{"compound": "hexagonal lanthanum sesquioxide", "system": "Co replacing La, total magnetic moment 4 μB for q = 0 and 3 μB for q = -1", "method": "DD-r2SCAN", "configuration-coordinate difference ΔQ between the q = 0 and q = -1 equilibrium geometries [amu^½ Å]": 2.33, "ΔR_max between charge states 0 and -1 [Å]": 0.16}
{"compound": "alpha-quartz silicon(IV) oxide", "system": "B replacing Si next to a Cu interstitial, total magnetic moment 1 μB for q = +1 and 0 μB for q = 0", "method": "DD-r2SCAN", "configuration-coordinate difference ΔQ between the q = +1 and q = 0 equilibrium geometries [amu^½ Å]": 6.24, "ΔR_max between charge states +1 and 0 [Å]": 0.64}
{"compound": "wurtzite aluminium nitride", "system": "Al interstitial, spin magnetic moments of 1 and 0 μB in charge states 0 and -1, respectively, metastable in charge state -1", "method": "HSE06", "configuration-coordinate difference ΔQ between the q = 0 and q = -1 equilibrium geometries [amu^½ Å]": 1.77, "ΔR_max between charge states 0 and -1 [Å]": 0.15}
{"compound": "diamond (carbon)", "system": "In at a substitutional site, total magnetic moment 2 μB for q = +1 and 1 μB for q = 0", "method": "HSE06", "configuration-coordinate difference ΔQ between the q = +1 and q = 0 equilibrium geometries [amu^½ Å]": 0.56, "ΔR_max between charge states +1 and 0 [Å]": 0.04}
{"compound": "c-elemental silicon", "system": "Au at a substitutional site next to an O interstitial, total magnetic moment 1 μB for q = 0 and 0 μB for q = -1", "method": "DD-r2SCAN", "configuration-coordinate difference ΔQ between the q = 0 and q = -1 equilibrium geometries [amu^½ Å]": 1.73, "ΔR_max between charge states 0 and -1 [Å]": 0.09}
{"compound": "hexagonal gallium mononitride", "system": "Ca replacing Ga next to Mn replacing Ga, total magnetic moment 2 μB for q = +1 and 3 μB for q = 0", "method": "HSE06", "configuration-coordinate difference ΔQ between the q = +1 and q = 0 equilibrium geometries [amu^½ Å]": 1.39, "ΔR_max between charge states +1 and 0 [Å]": 0.13}
{"compound": "zinc-blende gallium(III) antimonide", "system": "Cr replacing Ga, total magnetic moment 3 μB for q = 0 and 4 μB for q = -1", "method": "DD-r2SCAN", "remark": "may be a broken-symmetry spin state", "configuration-coordinate difference ΔQ between the q = 0 and q = -1 equilibrium geometries [amu^½ Å]": 2.81, "ΔR_max between charge states 0 and -1 [Å]": 0.10}
{"compound": "beta-trisilicon tetranitride", "system": "Ge replacing Si next to a H interstitial, total magnetic moment 1 μB for q = 0 and 0 μB for q = -1", "method": "HSE06", "remark": "it has rearranged away from the named sites; one charge is never the lowest (negative U)", "configuration-coordinate difference ΔQ between the q = 0 and q = -1 equilibrium geometries [amu^½ Å]": 2.54, "ΔR_max between charge states 0 and -1 [Å]": 0.28}
{"compound": "h-boron nitride", "system": "N on the B site, total magnetic moment 1 μB for q = +1 and 0 μB for q = 0", "method": "HSE06", "configuration-coordinate difference ΔQ between the q = +1 and q = 0 equilibrium geometries [amu^½ Å]": 1.79, "ΔR_max between charge states +1 and 0 [Å]": 0.41}
{"compound": "MgO", "space_group": "Fm-3m", "system": "Pd on Mg's site, net spin 2 μB at charge 0 and 1 μB at charge -1", "method": "r2SCAN", "configuration-coordinate difference ΔQ between the q = 0 and q = -1 equilibrium geometries [amu^½ Å]": 1.50, "ΔR_max between charge states 0 and -1 [Å]": 0.18}
{"compound": "orthorhombic disilicon dinitride oxide", "space_group": "Cmc21, #36", "system": "Co replacing Si, total magnetic moment 4 μB for q = -1 and 3 μB for q = -2", "method": "r2SCAN", "configuration-coordinate difference ΔQ between the q = -1 and q = -2 equilibrium geometries [amu^½ Å]": 1.18, "ΔR_max between charge states -1 and -2 [Å]": 0.15}
{"compound": "monoclinic indium gallium zinc oxide", "space_group": "P2/m, #10", "system": "Al replacing Ga next to Li replacing Zn, ordered cations, spin moment of 1 μB in the 0 charge state and 0 μB in the -1 charge state", "method": "r2SCAN", "remark": "the pair isn't bound at some charges; depends on the cell's size", "configuration-coordinate difference ΔQ between the q = 0 and q = -1 equilibrium geometries [amu^½ Å]": 0.58, "ΔR_max between charge states 0 and -1 [Å]": 0.04}
{"compound": "HfO2", "space_group": "Pca21", "system": "Sr on Hf's site, net spin 1 μB at charge +1 and 0 μB at charge 0", "method": "HSE06", "remark": "the same atoms are lower as another defect", "configuration-coordinate difference ΔQ between the q = +1 and q = 0 equilibrium geometries [amu^½ Å]": 3.24, "ΔR_max between charge states +1 and 0 [Å]": 0.26}
{"compound": "interstitial H near the interface of amorphous Al2O3 on bixbyite In2O3(001)", "system": "0.9 Å into the bixbyite In2O3 from interface 1, bonded to 1 O at charge +1, bonded to 1 Al + 1 In at charge -1", "method": "HSE06", "remark": "one site in one model; one charge is only metastable; includes a wider rearrangement of the stack; its depth differs with its charge; this method missed its lab check; includes rebonding", "configuration-coordinate difference ΔQ between the +1 and -1 charge states [amu^½ Å]": 15.7}
{"compound": "4H-carborundum", "system": "B replacing C next to Mg replacing Si, on the quasi-cubic site of C and the quasi-cubic site of Si, net spin 1 μB at charge +2 and 2 μB at charge +1", "method": "HSE06", "remark": "it has rearranged away from the named sites; one charge is never the lowest (negative U); the same atoms are lower as another defect", "configuration-coordinate difference ΔQ between the q = +2 and q = +1 equilibrium geometries [amu^½ Å]": 1.47, "ΔR_max between charge states +2 and +1 [Å]": 0.16}
{"compound": "monoclinic zirconium(IV) oxide", "space_group": "P21/c, #14", "system": "C interstitial, spin magnetic moments of 1 and 0 μB in charge states -1 and -2, respectively, metastable in charge state -1", "method": "HSE06", "remark": "one charge is never the lowest (negative U)", "configuration-coordinate difference ΔQ between the q = -1 and q = -2 equilibrium geometries [amu^½ Å]": 2.26, "ΔR_max between charge states -1 and -2 [Å]": 0.27}
{"compound": "α-Al2O3", "space_group": "R-3c", "system": "Co on Al's site, net spin 3 μB at charge -1 and 2 μB at charge -2", "method": "HISS", "configuration-coordinate difference ΔQ between the q = -1 and q = -2 equilibrium geometries [amu^½ Å]": 1.08, "ΔR_max between charge states -1 and -2 [Å]": 0.07}
{"compound": "substitutional N on an O site near the amorphous SiO2/amorphous InGaZnO4 interface", "system": "3.0 Å deep in the a-InGaZnO4 layer measured from interface 1, bonded to 1 Ga, 1 In and 2 Zn", "method": "HSE06", "remark": "one site in one model; a metastable level; the glass itself may hold the carrier; includes a wider rearrangement of the stack; not converged with the cell's size; an unsure charge correction; its depth differs with its charge; this method missed its lab check; includes rebonding", "configuration-coordinate difference ΔQ between the +3 and +2 charge states [amu^½ Å]": 28.3}
{"compound": "H at an interstitial site near the interface between the MoS2 monolayer and its amorphous Al2O3 overlayer", "system": "0.3 Å from interface 2 on the monolayer MoS2 side, q = +1: bonded to 1 O, q = -1: bonded to 1 S", "method": "HSE06+D3(BJ)", "remark": "one site in one model; one charge is only metastable; includes a wider rearrangement of the stack; its depth differs with its charge; this method missed its lab check; includes rebonding", "configuration-coordinate difference ΔQ between the +1 and -1 charge states [amu^½ Å]": 15.8}
{"compound": "Si-site vacancy in the interface region of Al2O3 on a 4H-SiC(0001) substrate", "system": "4.0 Å deep in 4H-SiC from interface 2, Al2O3 on the (000-1) C face, 4-fold C-coordinated site", "method": "HSE06", "remark": "one site in one model; the defect moves or rebonds away from this site; includes a wider rearrangement of the stack; involves a charge that breaks a bond of the interface's own; not converged with the cell's size; this method missed its lab check; includes rebonding", "configuration-coordinate difference ΔQ between the +2 and -2 charge states [amu^½ Å]": 19.7}
{"compound": "O vacancy near the interface of nitrided SiO2 on 4H-SiC(11-20)", "system": "2.0 Å deep in the a-SiO2 layer measured from interface 1, bonded to 2 Si", "method": "HSE06", "remark": "one site in one model; one charge is only metastable; this method missed its lab check; includes rebonding", "configuration-coordinate difference ΔQ between the +2 and 0 charge states [amu^½ Å]": 13.7}
{"compound": "an O dangling bond (backed by one Al) near the interface of amorphous Al2O3 on monolayer WSe2", "system": "1.2 Å into the amorphous Al2O3 from interface 2", "method": "HSE06+D3(BJ)", "remark": "one site in one model; one charge is only metastable; the defect moves or rebonds away from this site; includes a wider rearrangement of the stack; this method missed its lab check; includes rebonding", "configuration-coordinate difference ΔQ between the 0 and -1 charge states [amu^½ Å]": 5.7}
{"compound": "substitutional N on an O site near the amorphous Al2O3/amorphous InGaZnO4 interface", "system": "2.7 Å deep in the a-InGaZnO4 layer measured from interface 2, bonded to 1 Ga, 2 In and 1 Zn", "method": "HSE06", "remark": "one site in one model; one charge is only metastable; the glass itself may hold the carrier; the defect moves or rebonds away from this site; a nearby site is lower; a lower state of another sort isn't counted; includes a wider rearrangement of the stack; not converged with the cell's size; an unsure charge correction; this method missed its lab check; includes rebonding", "configuration-coordinate difference ΔQ between the +4 and +3 charge states [amu^½ Å]": 24.8}
{"compound": "interstitial oxygen near the HfO2/Si(001) heterointerface", "system": "0.6 Å from interface 2 into the Si, lower (001) Si face in contact with HfO2, 2×Si bonds for Q = +2, 2×Si bonds for Q = 0", "method": "HSE06", "remark": "one site in one model; this method missed its lab check; includes rebonding", "configuration-coordinate difference ΔQ between the +2 and 0 charge states [amu^½ Å]": 18.2}
{"compound": "cubic gallium monoarsenide", "system": "As on the Ga site next to a H interstitial, total magnetic moment 1 μB for q = 0 and 0 μB for q = -1", "method": "r2SCAN", "remark": "one charge is never the lowest (negative U)", "configuration-coordinate difference ΔQ between the q = 0 and q = -1 equilibrium geometries [amu^½ Å]": 1.25, "ΔR_max between charge states 0 and -1 [Å]": 0.04}
{"compound": "beta-Ga2O3", "space_group": "C2/m", "system": "Zr on Ga's site next to a vacancy of O, on the Ga site with 6 O neighbours at a mean 2.00 Å and the O site with 4 Ga neighbours at a mean 2.01 Å, net spin 1 μB at charge +2 and 0 μB at charge +1, in a metastable form at charge +2 and +1", "method": "DD-r2SCAN", "remark": "one charge is never the lowest (negative U); the pair isn't bound at some charges", "configuration-coordinate difference ΔQ between the q = +2 and q = +1 equilibrium geometries [amu^½ Å]": 3.53, "ΔR_max between charge states +2 and +1 [Å]": 0.32}
{"compound": "wurtzite zinc monoxide", "system": "N replacing O next to a H interstitial, total magnetic moment 1 μB for q = +3 and 0 μB for q = +2", "method": "HISS", "remark": "one charge is never the lowest (negative U); the pair isn't bound at some charges", "configuration-coordinate difference ΔQ between the q = +3 and q = +2 equilibrium geometries [amu^½ Å]": 3.14, "ΔR_max between charge states +3 and +2 [Å]": 0.20}
{"compound": "zinc-blende gallium monophosphide", "space_group": "F-43m, #216", "system": "As replacing Ga, total magnetic moment 0 μB for q = 0 and 1 μB for q = -1", "method": "HSE06", "configuration-coordinate difference ΔQ between the q = 0 and q = -1 equilibrium geometries [amu^½ Å]": 5.19, "ΔR_max between charge states 0 and -1 [Å]": 0.55}
{"compound": "C-type scandium sesquioxide", "system": "Sc vacancy defect, Sc site with O coordination number 6 and average bond distance 2.12 Å, supercell moment 0 μB for charge +1, 1 μB for charge 0", "method": "HISS", "remark": "the spin is unsure; may be a broken-symmetry spin state", "configuration-coordinate difference ΔQ between the q = +1 and q = 0 equilibrium geometries [amu^½ Å]": 2.12, "ΔR_max between charge states +1 and 0 [Å]": 0.18}
{"compound": "cubic red copper oxide", "space_group": "Pn-3m, #224", "system": "H interstitial, spin magnetic moments of 0 and 1 μB in charge states +1 and 0, respectively, metastable in charge state 0", "method": "DD-r2SCAN", "configuration-coordinate difference ΔQ between the q = +1 and q = 0 equilibrium geometries [amu^½ Å]": 13.22, "ΔR_max between charge states +1 and 0 [Å]": 0.99}